First-principles data

With rev-vdW-DF2, we obtain for the band of the bend of SiH bonded to Ge and two Si (the higher in wavenumber of 2 such; one mode per cell) at the reacting site before the step H* + Cl* → HCl(g) (at the two atoms of one dimer (Si-H and Ge-Cl)) on 2×1 Si(001) surface (clean except at the reaction site) (cell covering 2.4 square nanometres) (remark: not checked against measurements) an infrared band strength per cell for out-of-plane polarisation of 0.0 km/mol.

With r²SCAN, we obtain for Mn solute at the fcc Rh Σ5 (001) twist boundary (on Rh sites, solute coverage 1.38 atoms/nm²) a nearest-neighbour Mn–Rh spacing (minimum) of 2.74 Å, a Bader partial charge on the Mn solute of 0.92 e, a Δδn (normal expansion, relative to clean GB) of 0.01 Å and a local magnetic moment on the Mn solute of 3.96 μ_B.

With r²SCAN+rVV10, we obtain for an O atom (bonded to H and C) of gaseous ethanol (EtOH) (free molecule) an interatomic distance between bonded O and H atoms of 0.96 Å and an interatomic distance between bonded O and C atoms of 1.43 Å.

With PBEsol, we obtain for GB diffusion of Al in the Σ5 (310)[001] symmetric tilt GB of fcc Cu (remark: the same calculation in r2SCAN missed its lab check; may depend on the cell's width) a sum of migration energy along [1-30] and any defect formation energy of 1.17 eV, an activation energy in the easiest direction minus the bulk value of -1.04 eV and an effective boundary activation energy with segregation, Qgb + E_seg, minus the bulk activation energy (lowest-Q direction) of -1.29 eV.

With LDA, we obtain for vacancy-compensated Sb-doped Pca2₁ Hf0.5Zr0.5O2, Sb on 18.8% of cation sites and vacancies on 4.69% of O sites (cell and ions relaxed to zero stress, single Hf13Zr13Sb6O61 SQS cell) a mean strain-clamped static permittivity, electronic plus ionic of 25.3, a low-frequency dielectric constant along [100], the long axis, at constant strain of 22.9, a static relative permittivity εr along the b axis at constant strain of 26.5 and a polar-axis (c) static dielectric constant, strain-clamped of 26.6.

With transition-state theory on optB88-vdW//r²SCAN+rVV10, we obtain for bis(ethylcyclopentadienyl)ruthenium adsorbed on a full inhibitor layer of butyltrihydroxysilane (bound by Si(nBu)(OH)3 → SiC4H11O3* + ½ H2; 5.6 per nm²) on bare TiN(100) (1.78 nm² cell, gas at 10 Pa) (remark: not checked against measurements; its electronic state is in doubt; with estimated vibrations) a log₁₀ of the equilibrium fractional surface coverage of the undissociated molecule at 250 °C, reactions excluded of -8.9.

With r²SCAN with a full core hole, we obtain for an O atom (neighbours Ga at 1.83 Å (which has 4 O), Zn at 1.92 Å (4 O), In at 2.28 Å (6 O)) in a-InGaZnO (In:Ga:Zn = 1:1:4) (quenched structure 2 without defects, reorganized into a lower-energy form, spectrum broadened by 1 eV, energy scale aligned using the measured ZnO peak) (remark: such values missed their lab check; a learned potential made the glass) an O K-edge XANES onset energy at σ = 0.25 Mb of 531.74 eV, an E_centroid (O K-edge XAS, 528–548 eV) of 538.53 eV, an O K-edge XAS peak position (1st of 3 peaks) of 534.0 eV, an energy of the 2nd of 3 maxima in the oxygen K-edge X-ray absorption spectrum of 536.0 eV and an E_peak (O K-edge absorption, peak 3 of 3) of 543.8 eV.

With DD-RSH-CAM, we obtain for a P substitutional on Mo in 2H-molybdenum(IV) selenide a shortest P–Se separation, defect charge +1 of 2.37 Å, a phosphorus displacement from the lattice site in the +1 charge state of 0.81 Å, a shortest P–Se separation, defect charge 0 of 2.36 Å, a phosphorus displacement from the lattice site in the 0 charge state of 0.80 Å, a shortest P–Se separation, defect charge -1 of 2.36 Å and a phosphorus displacement from the lattice site in the -1 charge state of 0.78 Å.

Calculations on tricarbonyl(trimethylenemethane)ruthenium adsorbed on a full inhibitor layer of aniline (bound by aniline → C6H6N* + ½ H2; 2.0 per nm²) on clean Co(0001) (cell footprint 1.47 nm²) with transition-state theory on optB88-vdW//r²SCAN+rVV10 (remark: not checked against measurements; it binds more strongly between the inhibitors; rates may be too high at low temperature; the inhibitors move aside, over an unknown barrier; with estimated vibrations) yield a 150 °C rate constant for desorption as the intact molecule, as log10(k/s⁻¹) of 12.5.

Calculations on F at the Σ3 (110) twist grain boundary in bcc Mo (one solute atom per 0.84 nm²) with r²SCAN (remark: only its sign was checked against measurements) yield a Δ(2γ_int) per solute atom in the Rice-Wang model, solute at its most stable site on either fracture surface (negative = embrittling) of -4.44 eV and a change in ideal work of separation per area, solute in its most stable free-surface site on either side of -0.84 J m-2.

With HSE06 on r²SCAN geometries, we obtain for a Zn atom (bonded to 4 O; 3.05 Å from the defect) at an O vacancy holding one H (charge +1; as H on metal; the missing O was bonded to 3 In and 1 Zn; nearest metals In at 2.1 Å, In at 2.3 Å, In at 2.4 Å, Zn at 2.4 Å and Zn at 3.0 Å) in amorphous InGaZnO4 (remark: such values missed their lab check; a learned potential made the glass) a C_Q(⁶⁷Zn) of -15.7 MHz.

With PBEsol, we obtain for TiO2 with a rutile-type crystal structure ((101) epilayer at 25% of the pseudomorphic strain on RuO2, SG P21/c) (remark: not checked against measurements; its symmetry isn't settled) a lowest optical phonon frequency ω(Γ) for the 24-atom cell with no LO-TO correction of 8 cm-1 and a highest Γ-point optical phonon frequency (24-atom cell, without LO-TO splitting) of 800 cm-1.